KTlI$_{2}$ (R-3m), under 8 GPa pressure by vdW-DF-cx => directional harmonic mean hole mass ⟨1/m$_{h}$*⟩⁻¹ 0.509 mₑ
Fr$_{2}$AsOF$_{5}$ (I4mm), under 3 GPa pressure by HSE06 => length of lattice vector a 6.164 Å, lattice parameter c 9.348 Å, crystallographic density D$_{x}$ 5.908 g/cc, mean NN distance 2.060 Å, d$_{min}$(As–first shell) 1.649 Å, largest As–ligand distance in the first coordination shell 1.802 Å
ZrCrGaC (P3m1) by MACE-MPA-0 (machine-learned potential) => formation enthalpy -0.35 eV per atom
RbInI$_{4}$O$_{12}$ (C2) by PBEsol => cell volume per atom 17.1 Å3/atom